DFT results

Substitutional Te on the Br site (Te_Br) in a sheet of ordered ScOCl0.5Br0.5 (substituted fraction x = 1/4) was studied in HSEsol (remark: doubtful), where its E_vac − E_VBM equals 6.86 eV. The (11-20) facet of AlBaIrO6 (space group P312) (thickness t = 10.1 Å) was studied in r2SCAN+D3(BJ), where its E_vac − E_VBM equals 5.83 eV. Within HSE03, the (110) facet of Cl6PdTl2 (space group Fm-3m) (thickness t = 13.7 Å) is found to have an E_vac − E_VBM of 7.90 eV. The (010) facet of BiBrO2Sr (space group P2_1/m) (thickness t = 6.4 Å) was studied in HSE12 (remark: doubtful: the cell's symmetry or starting geometry may have kept it from a lower structure), where its E_vac − E_VBM equals 6.08 eV. Within mBEEF, a 2D sheet of ClHgTe (space group P-1) (layer number N = 1) is found to have an E_vac − E_VBM of 5.79 eV. Within HSEsol+SOC, the (11-20) surface of Y2LuScO6 (space group P-6m2) (7.2 Å film) is found to have an E_vac − E_VBM of 5.61 eV. Within r2SCAN meta-GGA, the (010) facet of ordered In0.75Ga0.25P0.25Sb0.75 (space group Cm) (thickness t = 8.8 Å) is found to have an E_vac − E_VBM of 4.94 eV. Within r2SCAN meta-GGA, the (010) facet of Ag2RaSe4Sn (space group I222) (thickness t = 11.3 Å) is found to have an E_vac − E_VBM of 5.38 eV.